Computed values

In the lab, SiC (3C, F-43m) shows a smallest direct gap of 6.0 eV (298 K). When 8H-silicon carbide in P63mc, No. 186 (initial space group P63mc, form 1) is calculated with LDA, the computed smallest direct gap is 2.816 eV.

When CdMgSe2 in P3m1, No. 156 is calculated with PBEsol, the density is 4.495 g/cm³, the mean distance to the nearest neighbour is 2.593 Å, the lattice constant a is 4.266 Å, the lattice constant c is 6.907 Å and the mean distance from the Cd site to its 4 nearest neighbours is 2.631 Å.

When B2 RuZr ((001) in-plane biaxial strain of -1.5%) is calculated with r2SCAN, the density of states within about 0.2 eV of the Fermi level is 0.262 states/eV per atom, the Drude plasma energy (mean over directions) is 4.902 eV, the Drude plasma energy (in the basal plane) is 4.966 eV, the Drude plasma energy (along c) is 4.771 eV, the resistivity times mean free path, ρλ (mean over directions) is 17.02 10⁻¹⁶ Ω m² and the resistivity times mean free path, ρλ (in the basal plane) is 16.73 10⁻¹⁶ Ω m².

When WC-type NbN in P-6m2 (+2% biaxial strain in the (11-20) plane) is calculated with PBEsol, the lowest optical phonon at the zone centre (negative if imaginary) is 493.6 cm⁻¹.